[r2SCAN ΔSCF on r2SCAN+rVV10 geometries] pristine NiAl (110) facet, surface Ni atom (bonded to 6 Al and 4 Ni, and to W of the adsorbate; 0.2 Å below the adsorbate-free surface's top heavy atom) beside intact adsorbed WOCl4, θ = 1.08 nm⁻² (remark: its lab check passed, but had no case like this; partly dissociated, with a bond stretched by over 18%): binding energy of the Ni 2p3/2 photoemission line (zero at the Fermi level, calibrated using one measured line) = 853.07 eV, XPS chemical shift of Ni 2p3/2 from the substrate component = 0.19 eV, Ni 2p3/2 initial-state shift vs. the substrate line = 0.25 eV, final-state (screening) contribution to the Ni 2p3/2 binding energy shift from the substrate line = -0.06 eV
[PBEsol ΔSCF on r2SCAN+rVV10 geometries] pristine RuAl (110) facet, Ni atom (bonded to 4 C, and to 2 Al and 2 Ru of the surface) of intact adsorbed NiCp2, θ = 1.00 nm⁻² (remark: its lab check passed, but had no case like this; partly dissociated, with a bond stretched by over 18%; its calibration, in a metal, may not carry over; less sure for a transition metal in a compound): binding energy of the Ni 2p3/2 photoemission line (zero at the Fermi level, calibrated using one measured line) = 852.49 eV